Calculated properties

Q: What does r2SCAN on a learned potential's geometries give for an added carbon atom in amorphous Ru37Ta37N26 (avg. across cells) (remark: an unconverged hop may be higher; a learned potential made the glass)?
A: The mean hop length along the easiest endless path is 1.6 Å.

Q: What does r2SCAN on a learned potential's geometries give for an added argon atom in amorphous TiSi (avg. across cells) (remark: the chain of hops may not join up in DFT; a learned potential made the glass)?
A: The mean hop length along the easiest endless path is 1.1 Å.

Task: estimate the r2SCAN on a learned potential's geometries result for an extra S atom in amorphous TiN (mean over cells) (remark: an unconverged hop may be higher; one hop may have a higher saddle; a learned potential made the glass).
Answer: mean hop length along the easiest endless path 1.1 Å